First-principles data

[PBEsol] rhombohedral Pb2SeTe (space group R-3m, No. 166), (11-20) face, 8.9 Å film: E_surf = 0.3 J/m²
[PBE] hcp elemental cadmium, (0001) face, 11.3 Å film (remark: doubtful: it includes the strain energy of another functional's geometry): E_surf = 0.2 J/m² [experimental value: Cd (phase not stated): mean surface energy = 0.675 J/m² (563 to 573 K)]
[RPBE] tetragonal SrCu2As2 (space group I4/mmm, No. 139), (101) face, 11.6 Å film (remark: doubtful: it includes the strain energy of another functional's geometry): E_surf = 0.5 J/m²
[PBE] monoclinic KY2AgO4 (space group C2/m, No. 12), (010) face, 8.6 Å film (remark: doubtful: it includes the strain energy of another functional's geometry): E_surf = 1.0 J/m²
[r2SCAN] rock salt burnt lime, (001) face, 7.2 Å film (remark: doubtful: it includes the strain energy of another functional's geometry): E_surf = 0.8 J/m² [experimental value: CaO (Fm-3m): mean surface energy = 1.31 J/m² (heat of solution)]
[LDA] orthorhombic InSc2N3 (space group Immm, No. 71), (001) face, 9.6 Å film: E_surf = 3.0 J/m²
[PBE] orthorhombic Ag2S (disilver sulfide) (space group Cmcm, No. 63), (100) face, 4.6 Å film: E_surf = 0.1 J/m²
[PBE] delta-Al3Ni2, (0001) face, 9.8 Å film: E_surf = 1.7 J/m²
[PBE] tetragonal HfZrCN (space group P4/mmm, No. 123), (110) face, 6.9 Å film: E_surf = 1.5 J/m²
[rigid-ion Morse (force field)] MgO (space group Fm-3m), (110) surface, 16.5 Å film: E_surf = 2.0 J/m² [experimental value: MgO (Fm-3m): mean surface energy = 1.04 J/m² (total surface energy, extrapolated to 0 K, heat of solution)]
[PBEsol] cubic MgCd3 (space group Pm-3m, No. 221), (111) face, 10.3 Å film (remark: doubtful: it includes the strain energy of another functional's geometry): E_surf = 0.6 J/m²
[PBEsol] monoclinic Na3HF2 (space group C2/m, No. 12), (001) face, 19.0 Å film (remark: doubtful: it includes the strain energy of another functional's geometry): E_surf = 0.4 J/m²
[LDA] orthorhombic MgGeN2 (space group Pna21), (100) surface, 5.5 Å film: E_surf = 1.8 J/m²
[LDA] orthorhombic Mn2FeSn (space group Ama2, No. 40), (100) face, 4.2 Å film (remark: doubtful: it includes the strain energy of another functional's geometry): E_surf = 2.2 J/m²
[PET-OMAD-S+D3(BJ) (machine-learned potential)] tetragonal MgPbO2 (space group P4/nmm, No. 129), (100) face, 4.8 Å film: E_surf = 1.7 J/m²
[PBEsol] tetragonal TaSiAs (space group P4/nmm, No. 129), (100) face, 10.4 Å film: E_surf = 2.1 J/m²
[r2SCAN] zinc-blende GaN (space group F-43m), (110) surface, 11.2 Å film (remark: doubtful: it includes the strain energy of another functional's geometry): E_surf = 2.0 J/m²
[r2SCAN] orthorhombic RuCoNiSi6 (space group Imm2, No. 44), (100) face, 7.6 Å film (remark: doubtful: it includes the strain energy of another functional's geometry): E_surf = 1.7 J/m²
[PBE+rVV10L] tetragonal VIr3 (space group I4/mmm, No. 139), (100) face, 9.5 Å film (remark: doubtful: it includes the strain energy of another functional's geometry): E_surf = 3.5 J/m²
[PBE] rhombohedral NiFe (space group R-3m, No. 166), (10-10) face, 5.7 Å film (remark: doubtful: it includes the strain energy of another functional's geometry): E_surf = 2.2 J/m²
[MACE-MPA-0 (machine-learned potential)] monoclinic Ni3Sn2Sb2 (space group C2/m, No. 12), (001) face, 15.3 Å film: E_surf = 0.6 J/m²
[LDA] Hf2Ta3 (space group C2/m), (001) surface, 8.7 Å film: E_surf = 2.5 J/m²
[PET-OMAD-S (machine-learned potential)] hexagonal PbS (lead monosulfide) (space group P63mc, No. 186), (10-10) face, 10.7 Å film: E_surf = 0.4 J/m²
[MACE-MPA-0 (machine-learned potential)] monoclinic SnGe2SeTe2 (space group Cm, No. 8), (010) face, 8.3 Å film: E_surf = 0.2 J/m²
[PBE+D3(BJ)] CuBiOTe (space group P4/nmm), (100) surface, 8.0 Å film (remark: doubtful: it includes the strain energy of another functional's geometry): E_surf = 0.7 J/m²
[PBE] cubic Ag (metallic silver) (space group Fm-3m, No. 225), (001) face, 4.1 Å film (remark: doubtful: it includes the strain energy of another functional's geometry): E_surf = 1.0 J/m² [experimental value: Ag (Fm-3m): mean surface energy = 1.12 J/m² (polycrystal)]
[PBEsol] YMnSi (space group P4/nmm), (100) surface, 7.7 Å film: E_surf = 1.8 J/m²
[vdW-DF-cx] hexagonal Y2O2S (space group P-3m1), (11-20) surface, 5.6 Å film (remark: doubtful: it includes the strain energy of another functional's geometry): E_surf = 1.6 J/m²
[rSCAN] tetragonal lithium metaborate, (110) face, 4.5 Å film (remark: doubtful: it includes the strain energy of another functional's geometry): E_surf = 0.9 J/m²
[PET-MAD-S 1.6+D3(BJ) (machine-learned potential)] tetragonal Ba2S3 (space group I41md, No. 109), (110) face, 6.5 Å film: E_surf = 0.7 J/m²
[PET-MAD-S 1.6+D3(BJ) (machine-learned potential)] trigonal Cd2ZnTe3 (space group P3m1, No. 156), (11-20) face, 6.8 Å film: E_surf = 0.4 J/m²
[CHGNet 0.3.0 (machine-learned potential)] PdNiSi (space group P-62m), (10-10) surface, 5.3 Å film: E_surf = 1.1 J/m²